* phenacite-type trigermanium tetranitride, carbon substitutional on nitrogen (CN) (site 2 of 2), 1 out of 16: PBE0@PBE (remark: doubtful) calculated widest gap near the Fermi level 2.783 eV
* CuInO2 (space group C2/m), Cd substituting for Cu, under +0.75% of biaxial strain in the (11-20) plane, 1 in 9: DFT (LDA) calculated widest gap near the Fermi level 0.273 eV, calculated gap between filled and empty levels 0.000 eV